{"formula": "AlN(0001) with three NH₂ and one NH₃ per four outermost Al atoms, one on each", "case": "F atom (in CHF2; bonded to C; accepting 2 H bonds from N; one of 2 alike) of reacted CF2 (turned into CHF2 (with H from the slab, on N)), coverage 1.00 per nm²", "xc": "r2SCAN+rVV10", "remark": "the slab has an unscreened polarization field; other products may be lower", "bond length d(F-C) [Å]": 1.43, "shortest H···acceptor distance among hydrogen bonds accepted from N [Å]": 2.05, "vertical position with respect to the top non-H surface atom prior to adsorption [Å]": 2.0}
{"formula": "clean (1̄11)-oriented monoclinic HfO₂ surface", "case": "F atom (bonded to C; one of 6 alike) of intact adsorbed octafluorocyclobutane, coverage 0.76 per nm²", "xc": "r2SCAN+rVV10", "bond length d(F-C) [Å]": 1.34, "vertical position with respect to the top non-H surface atom prior to adsorption [Å]": 4.2}
{"formula": "4H-SiC", "sg": "P63mc", "case": "interstitial F next to interstitial F, 4H polytype, charge 0, C1 symmetry", "xc": "r²SCAN", "length of the defect's F-C bond [Å]": 1.571, "⟨d(F–Si)⟩ over 2 Si neighbours of the defect F closest to Si [Å]": 1.845, "net μ_spin [μ_B]": 0}
{"formula": "bare (111)-oriented rhodium surface", "case": "F atom (bonded to C; one of 6 alike) of intact adsorbed hexafluoroacetylacetone (enol), coverage 1.01 per nm²", "xc": "r2SCAN+rVV10", "bond length d(F-C) [Å]": 1.34, "vertical position with respect to the top non-H surface atom prior to adsorption [Å]": 2.9}
{"formula": "β-Si3N4(0001) with 6.0 NH2 and 6.0 NH per nm²", "case": "F atom (bonded to C; 1.7 Å above the adsorbate-free surface's top heavy atom; one of 3 alike) of intact adsorbed hexafluoroacetylacetone (enol), coverage 0.67 per nm²", "xc": "r2SCAN+rVV10", "remark": "at best metastable, as a reacted form is lower", "bond length d(F-C) [Å]": 1.35}
{"formula": "bare NiAl(110)", "case": "F atom (bonded to C; one of 2 alike) of intact adsorbed CF2, coverage 1.08 per nm²", "xc": "r2SCAN+rVV10", "remark": "at best metastable, as a reacted form is lower", "bond length d(F-C) [Å]": 1.32, "vertical position with respect to the top non-H surface atom prior to adsorption [Å]": 2.7}
{"formula": "structurally distorted (100)-oriented cubic TaN with a bare surface", "case": "F atom (in C4F2; bonded to C; one of 2 alike) of reacted hexafluorobutadiene (split into C4F2 (on N and Ta) and 4 × F (on Ta)), coverage 0.65 per nm²", "xc": "r2SCAN+rVV10", "remark": "the thin slab distorts; the surface is metastable, as it has a lower form; other products may be lower", "bond length d(F-C) [Å]": 1.34, "vertical position with respect to the top non-H surface atom prior to adsorption [Å]": 3.0}
{"formula": "pristine (010) facet of Pnma NiSi (smallest lattice constant b)", "case": "F atom (bonded to C; one of 2 alike) of intact adsorbed CF2, coverage 0.89 per nm²", "xc": "r2SCAN+rVV10", "remark": "the thin slab distorts; the surface is metastable, as it has a lower form; at best metastable, as a reacted form is lower; a bond of the surface opens", "bond length d(F-C) [Å]": 1.35, "vertical position with respect to the top non-H surface atom prior to adsorption [Å]": 2.4}
{"formula": "amorphous InGaZnO₄ with 6.9 OH groups/nm²", "case": "F atom (bonded to C; one of 6 alike) of intact adsorbed hexafluoroacetylacetone (enol), coverage 0.86 per nm²", "xc": "r2SCAN+rVV10", "remark": "one small patch, and a learned potential made the glass; the surface is metastable, as it has a lower form; at best metastable, as a reacted form is lower; a bond of the surface opens", "bond length d(F-C) [Å]": 1.33, "vertical position with respect to the top non-H surface atom prior to adsorption [Å]": 3.0}
{"formula": "alpha-quartz SiO2", "sg": "P3221", "case": "C on O's site next to interstitial F, charge +1, C1 symmetry", "xc": "RPBE at r2SCAN's lattice", "length of the defect's F-C bond [Å]": 1.293}
{"formula": "clean Si(100)-p(2×2) with buckled dimers", "case": "F atom (in C2F3O2; bonded to C; one of 3 alike) of reacted CF3COOH (split into C2F3O2 (on Si) and H (on Si)), coverage 0.85 per nm²", "xc": "r2SCAN+rVV10", "remark": "other products may be lower", "bond length d(F-C) [Å]": 1.34, "vertical position with respect to the top non-H surface atom prior to adsorption [Å]": 2.5}
{"formula": "bare C54-TiSi2(001)", "case": "F atom (in C4F3; bonded to C; one of 3 alike) of reacted hexafluorobutadiene (split into C4F3 (on Si and Ti) and 3 × F (on Ti)), coverage 0.64 per nm²", "xc": "r2SCAN+rVV10", "remark": "the thin slab distorts; the surface is metastable, as it has a lower form; other products may be lower", "bond length d(F-C) [Å]": 1.34, "vertical position with respect to the top non-H surface atom prior to adsorption [Å]": 2.8}
{"formula": "bare CoSi2(111), ending in a Si-Co-Si trilayer", "case": "F atom (in CF; bonded to C) of reacted CF2 (split into CF (on Co and Si) and F (on Si)), coverage 0.91 per nm²", "xc": "r2SCAN+rVV10", "remark": "other products may be lower", "bond length d(F-C) [Å]": 1.40, "vertical position with respect to the top non-H surface atom prior to adsorption [Å]": 1.5}
{"formula": "bare (0001)-oriented ruthenium surface", "case": "F atom (bonded to C, and to Ru of the surface) of intact adsorbed CH3F, coverage 0.99 per nm²", "xc": "r2SCAN+rVV10", "bond length d(F-C) [Å]": 1.42, "bond length between adsorbate F and surface Ru [Å]": 2.39, "vertical position with respect to the top non-H surface atom prior to adsorption [Å]": 2.4}
{"formula": "bare (111)-oriented iridium surface", "case": "F atom (bonded to C) of intact adsorbed CF, coverage 0.98 per nm²", "xc": "r2SCAN+rVV10", "bond length d(F-C) [Å]": 1.32, "vertical position with respect to the top non-H surface atom prior to adsorption [Å]": 2.6}